DFT results

1. single Li atom on freestanding pristine monolayer PtS2 in the 1T phase, at the transition state for passing through: r²SCAN+rVV10 energy penalty for distorting the sheet 3.00 eV
2. single Ag atom on suspended graphene with one C vacancy and N substituted at all 3 rim sites, at the transition state for passing through: r²SCAN+rVV10 energy penalty for distorting the sheet 3.39 eV
3. one Sc atom on free-standing graphene with a divacancy whose 4 rim atoms are replaced by N, at the transition state for passing through: r²SCAN+rVV10 energy penalty for distorting the sheet 1.05 eV
4. single In atom on freestanding 1H-MoS2 monolayer with two adjacent S vacancies in the top S layer, at the transition state for passing through: r²SCAN+rVV10 energy penalty for distorting the sheet 5.73 eV
5. one Mo atom on suspended single-layer 1T-PtSe2 with a closest-spaced pair of V_Se, one per face, at the transition state for passing through: r²SCAN+rVV10 energy penalty for distorting the sheet 4.34 eV
6. one Ir adatom on free-standing monolayer h-BN with a Stone-Wales defect, at the transition state for passing through: r²SCAN+rVV10 (remark: the atom heals the defect) energy penalty for distorting the sheet 1.58 eV
7. single Ir atom on freestanding pristine monolayer PtS2 in the 1T phase, at the transition state for passing through: r²SCAN+rVV10 energy penalty for distorting the sheet 6.31 eV
8. single Sc atom on Se-deficient freestanding monolayer 1T-PtSe2, one Se atom removed from the top surface, at the transition state for passing through: r²SCAN+rVV10 energy penalty for distorting the sheet 3.51 eV
9. isolated Cs atom on suspended pristine single-layer h-BN, at the transition state for passing through: r²SCAN+rVV10 energy penalty for distorting the sheet 14.20 eV
10. Zr adatom on a free-standing 1H-WS2 monolayer containing a single top-layer S vacancy, at the transition state for passing through: r²SCAN+rVV10 energy penalty for distorting the sheet 7.99 eV
11. lone Ta atom on a substrate-free h-BN monolayer having a divacancy, at the transition state for passing through: r²SCAN+rVV10 energy penalty for distorting the sheet 2.30 eV
12. GaS monolayer, free-standing, with one top-side S point vacancy and one Sb atom, at the transition state for passing through: r²SCAN+rVV10 energy penalty for distorting the sheet 5.42 eV